{"formula": "InGaZnO₄ with an amorphous structure", "case": "Ga atom (bonded to 4 O; 3.98 Å from the defect) at an O vacancy (charge 0; the missing O was bonded to 3 In and 1 Ga; nearest metals Ga at 1.8 Å, In at 2.0 Å, In at 2.3 Å, In at 2.6 Å and Ga at 3.6 Å)", "xc": "HSE06 on r2SCAN geometries", "remark": "such values missed their lab check; a learned potential made the glass; it may ionize in a larger cell", "quadrupole coupling C_Q of ⁷¹Ga [MHz]": 15.7}